First-principles data

Crystal, Space group, Case, Theory, Remark, Result
gaseous Fe(CO)3(NH3)⁺, -, cation of: amminetricarbonyliron, ωB97M-V//ωB97X-D3(BJ), a ground state's spin is unsure, ground-state spin multiplicity 4
Si₀.₅Ge₀.₅(100)(2×1) with one H per dimer atom, -, "etch step (*Si)2GeF2 + HF(g) + H2O(g) → (*Si)GeF3 + *SiH + H2O(g) (HF breaking the Ge-Si back bond, with H2O as the proton's relay; once the site has reacted with 1 HF), Ge site, starting bonds (Å): F 1.74, F 1.76, Si 2.39, Si 2.39, cell 1.22 nm²", RPBE//r2SCAN+rVV10, not checked against measurements; one random arrangement of the alloy, "co-adsorption energy of both molecules before reaction (negative if bound) -0.27 eV; reaction energy (from the separated reactants to the separated products) 0.42 eV; reaction energy (from the separated reactants to the separated products, at the best site found) 0.10 eV; reaction energy (from the separated reactants to the adsorbed products, before desorption) 0.41 eV"
orthorhombic ScRuSi, -, -, r2SCAN+SOC, not checked against measurements, ballistic conductance per area (across the (111) plane) 0.592 ×10¹⁵ S/m²; ballistic conductance per area (mean over all planes) 0.535 ×10¹⁵ S/m²
orthorhombic nickel monosilicide (NiSi), "Pnma, orthorhombic", "platinum impurity atoms dissolved, rich conditions defined by equilibrium with the elemental solids or by vacancy formation energies falling to zero, other intermetallic or compound phases disregarded", RPBE on r2SCAN geometries, not checked against measurements, "equilibrium activation energy of diffusion as an interstitial, from its most stable site (Ni-rich) 3.24 eV; equilibrium activation energy of diffusion as an interstitial, from its most stable site (Si-rich) 4.16 eV"